First-principles data

According to r²SCAN, CaAg₂F₈ (space group I422) has a most intense Raman peak of 528 1/cm, an area fraction of the most intense Raman line in per cent of 51, a scattering efficiency of the strongest Raman line of 680 ×10⁻⁹ per cm per sr, a total Raman scattering efficiency of 1300 ×10⁻⁹ per cm per sr and a mean optical dielectric constant of 2.74.
At the r²SCAN level, ScPd₂Ga (space group Fm-3m) shows a most intense Raman peak of 95 1/cm.
At the r²SCAN level, MgCd2S3 (space group Imm2) shows a most intense Raman peak of 88 1/cm, an area fraction of the most intense Raman line in per cent of 34, a scattering efficiency of the strongest Raman line of 96 ×10⁻⁹ per cm per sr, a total Raman scattering efficiency of 280 ×10⁻⁹ per cm per sr and a mean optical dielectric constant of 4.79.
At the r²SCAN level, YScV₂O₈ (space group I-4m2) shows a most intense Raman peak of 368 1/cm, an area fraction of the most intense Raman line in per cent of 24, a scattering efficiency of the strongest Raman line of 350 ×10⁻⁹ per cm per sr, a total Raman scattering efficiency of 1500 ×10⁻⁹ per cm per sr and a mean optical dielectric constant of 4.31.
According to r²SCAN, La2WO6 (space group Pmn21) has a most intense Raman peak of 813 1/cm, an area fraction of the most intense Raman line in per cent of 9, a scattering efficiency of the strongest Raman line of 120 ×10⁻⁹ per cm per sr, a total Raman scattering efficiency of 1300 ×10⁻⁹ per cm per sr and a mean optical dielectric constant of 4.31.
According to r²SCAN, Pr3Si6N11 (space group P4bm) has a most intense Raman peak of 183 1/cm, an area fraction of the most intense Raman line in per cent of 17, a scattering efficiency of the strongest Raman line of 84 ×10⁻⁹ per cm per sr, a total Raman scattering efficiency of 490 ×10⁻⁹ per cm per sr and a mean optical dielectric constant of 5.11.
At the r²SCAN level, Li₇TaO₆ (space group R3) shows a most intense Raman peak of 757 1/cm, an area fraction of the most intense Raman line in per cent of 31, a scattering efficiency of the strongest Raman line of 45 ×10⁻⁹ per cm per sr, a total Raman scattering efficiency of 150 ×10⁻⁹ per cm per sr and a mean optical dielectric constant of 3.24.
At the r²SCAN level, ZnBeSe₂ (space group I-42d) shows a most intense Raman peak of 189 1/cm, an area fraction of the most intense Raman line in per cent of 38, a scattering efficiency of the strongest Raman line of 210 ×10⁻⁹ per cm per sr, a total Raman scattering efficiency of 560 ×10⁻⁹ per cm per sr and a mean optical dielectric constant of 5.99.
According to r²SCAN, RbVO₂(SO₄) (space group P2₁2₁2₁) has a most intense Raman peak of 209 1/cm, an area fraction of the most intense Raman line in per cent of 24, a scattering efficiency of the strongest Raman line of 1100 ×10⁻⁹ per cm per sr, a total Raman scattering efficiency of 4400 ×10⁻⁹ per cm per sr and a mean optical dielectric constant of 3.11.
At the r²SCAN level, CaBi₂ZrO₆ (space group R3) shows a most intense Raman peak of 75 1/cm, an area fraction of the most intense Raman line in per cent of 29, a scattering efficiency of the strongest Raman line of 1000 ×10⁻⁹ per cm per sr, a total Raman scattering efficiency of 3500 ×10⁻⁹ per cm per sr and a mean optical dielectric constant of 5.07.
At the r²SCAN level, KAuF₄ (space group I4/mcm) shows a most intense Raman peak of 577 1/cm, an area fraction of the most intense Raman line in per cent of 36, a scattering efficiency of the strongest Raman line of 110 ×10⁻⁹ per cm per sr, a total Raman scattering efficiency of 310 ×10⁻⁹ per cm per sr and a mean optical dielectric constant of 2.28.
At the r²SCAN level, La2MgGeO6 (space group R-3) shows a most intense Raman peak of 258 1/cm, an area fraction of the most intense Raman line in per cent of 40, a scattering efficiency of the strongest Raman line of 100 ×10⁻⁹ per cm per sr, a total Raman scattering efficiency of 250 ×10⁻⁹ per cm per sr and a mean optical dielectric constant of 4.38.